First-principles data

* MoIr3 (P63/mmc), -1.2% biaxial strain in the (11-20) plane: r²SCAN DOS within ~0.2 eV of EF 0.562 states/eV per atom, strain energy per atom 9.730 meV/atom, average in-plane stress (tensile positive) -9.286 GPa
* orthorhombic Sc4As3S (No. 65), fixed Sc4As3Se cell: PBEsol DOS within ~0.2 eV of EF 0.243 states/eV per atom
* hexagonal MoTaS2Se2 (No. 187): rVV10+SOC DOS within ~0.2 eV of EF 0.483 states/eV per atom
* BaZnCuSi (R3m): MS-B86bl DOS within ~0.2 eV of EF 0.601 states/eV per atom, avg. Fermi velocity vF 4.197 10⁵ m/s
* hexagonal TaNi5 (No. 189): optB86b-vdW DOS within ~0.2 eV of EF 0.792 states/eV per atom
* tetragonal ZrNi2Si2 (No. 139), biaxially strained by +1.2% in the (001) plane: r2SCAN+SOC DOS within ~0.2 eV of EF 0.519 states/eV per atom, strain energy per atom 3.116 meV/atom, average in-plane stress (tensile positive) 2.856 GPa
* tetragonal ScPt5Si (No. 123): PBEsol+SOC DOS within ~0.2 eV of EF 0.379 states/eV per atom
* trigonal SrLaZn3In (No. 156): PBEsol DOS within ~0.2 eV of EF 0.750 states/eV per atom, GH 24.13 GPa, Young's modulus E in the Hill approximation 61.44 GPa, stiffness matrix element C11 100.1 GPa, stiffness matrix element C12 29.88 GPa, stiffness matrix element C13 28.06 GPa
* tetragonal SrZrPd2 (No. 123), -1.5% (001) biaxial strain, out-of-plane dimension fixed: r²SCAN DOS within ~0.2 eV of EF 0.629 states/eV per atom, strain energy per atom 5.989 meV/atom, average in-plane stress (tensile positive) -2.946 GPa
* hexagonal MgScCu2 (No. 194), fixed MgLaCu2 cell: LDA DOS within ~0.2 eV of EF 0.809 states/eV per atom
* tetragonal ordered Ti0.5Hf0.5Ga3 (No. 123), fixed ScHfGa6 cell: MS2 (remark: doubtful) DOS within ~0.2 eV of EF 0.523 states/eV per atom
* tetragonal Y2AuCu3 (No. 99): HSE06 DOS within ~0.2 eV of EF 0.265 states/eV per atom
* monoclinic AgAl7 (No. 10): SG4 DOS within ~0.2 eV of EF 0.388 states/eV per atom
* hexagonal ordered NiGa0.5Al0.5 (No. 194): HSE06 DOS within ~0.2 eV of EF 0.320 states/eV per atom
* tetragonal SrCa2Au3 (No. 123), fixed SrCa2Zn3 cell: PBEsol DOS within ~0.2 eV of EF 0.686 states/eV per atom, Drude plasma energy ħω_p averaged over directions 5.670 eV, basal-plane Drude plasma energy ħω_p 5.877 eV, intraband plasma energy for polarisation parallel to the c axis 5.229 eV, direction-averaged ρλ 10.93 10⁻¹⁶ Ω m², ab-plane ρ × λ 10.32 10⁻¹⁶ Ω m²
* tetragonal ordered Zr2.5Ti0.5Sn (No. 139), under +1.5% shear between [001] and [110]: r²SCAN DOS within ~0.2 eV of EF 1.115 states/eV per atom, strain energy per atom 1.221 meV/atom, τ 1.196 GPa
* trigonal In3PSb2 (No. 156): LDA DOS within ~0.2 eV of EF 0.057 states/eV per atom, GH 24.10 GPa, Young's modulus E in the Hill approximation 62.61 GPa, stiffness matrix element C11 87.31 GPa, stiffness matrix element C12 35.87 GPa, stiffness matrix element C13 30.93 GPa
* WMoPt2 (I4/mmm): r²SCAN DOS within ~0.2 eV of EF 0.719 states/eV per atom, avg. Fermi velocity vF 4.015 10⁵ m/s, Drude plasma energy ħω_p averaged over directions 5.167 eV, basal-plane Drude plasma energy ħω_p 5.064 eV, intraband plasma energy for polarisation parallel to the c axis 5.369 eV, direction-averaged ρλ 9.541 10⁻¹⁶ Ω m²
* hexagonal AgV4GaC2 (No. 187): N12 DOS within ~0.2 eV of EF 0.525 states/eV per atom
* hexagonal HfTi2 (No. 189), fixed HfZr2 cell: r2SCAN+rVV10 DOS within ~0.2 eV of EF 1.104 states/eV per atom
* orthorhombic HfTaCoNi (No. 38): PBEsol DOS within ~0.2 eV of EF 0.509 states/eV per atom, avg. Fermi velocity vF 3.205 10⁵ m/s, GH 71.03 GPa, Young's modulus E in the Hill approximation 190.8 GPa, Poisson's ratio (Voigt–Reuss–Hill average) 0.343, longitudinal sound velocity vl (polycrystalline) 4.706 km s⁻¹
* monoclinic AgLiMgO2 (No. 12), fixed KLiMgO2 cell: optB86b-vdW DOS within ~0.2 eV of EF 0.166 states/eV per atom
* VMo3Ru4 (P-6m2): PBEsol DOS within ~0.2 eV of EF 1.107 states/eV per atom, spin polarization near the Fermi level -2.42 %, maximum site-projected spin moment 0.556 μ_B
* Lu2InS (R-3m): HSE06 DOS within ~0.2 eV of EF 0.378 states/eV per atom, avg. Fermi velocity vF 5.374 10⁵ m/s
* cubic ZrAgZn4 (No. 216): HSE06 DOS within ~0.2 eV of EF 0.498 states/eV per atom
* trigonal VSnS2Se2 (No. 164): OFR2 DOS within ~0.2 eV of EF 0.331 states/eV per atom, spin polarization near the Fermi level 82.38 %, maximum site-projected spin moment 1.309 μ_B
* hexagonal CrCoGe (No. 194): WC DOS within ~0.2 eV of EF 0.973 states/eV per atom, spin polarization near the Fermi level -3.58 %, maximum site-projected spin moment 2.100 μ_B
* WC-type MoP, uniaxial strain ∥ [1-100]: +0.8%: r2SCAN+SOC DOS within ~0.2 eV of EF 0.384 states/eV per atom, avg. Fermi velocity vF 6.238 10⁵ m/s, strain energy per atom 0.821 meV/atom, axial stress under uniaxial loading (tensile positive) 2.364 GPa
* monoclinic VTaGe4 (No. 12), at 20 GPa: LDA (VWN) DOS within ~0.2 eV of EF 0.314 states/eV per atom
* monoclinic MoAs2 (No. 12), uniaxial strain ∥ [001]: +1.5%: PBEsol DOS within ~0.2 eV of EF 0.330 states/eV per atom, strain energy per atom 2.478 meV/atom, axial stress under uniaxial loading (tensile positive) 3.283 GPa
* trigonal TiPt2Se6 (No. 164), at 8 GPa: rev-vdW-DF2 DOS within ~0.2 eV of EF 0.288 states/eV per atom
* tetragonal Al4N2PAs (No. 121): PBEsol DOS within ~0.2 eV of EF 0.188 states/eV per atom